Calculated properties

| formula | system | functional | remark | initial-state part of the Hf 4f shift (relative to the mean line inside the monoclinic HfO2 without the defect) [eV] |
|---|---|---|---|---|
| (001)-oriented monoclinic HfO₂ on amorphous SiO₂ | Hf atom (bonded to 6 O at 2.05 to 2.25 Å; 2.2 Å from the defect's centre; 4.1 Å into the monoclinic HfO2 from the interface) at an O vacancy (charge +1; spin moment 1 μB; 5.9 Å into the monoclinic HfO2 from the interface) in a stack | PBEsol ΔSCF on HSE06 geometries | atoms' shifts narrowly missed their lab check; one small model of the interface; the frozen core made Hf's shifts 21% too large in test molecules | 0.17 |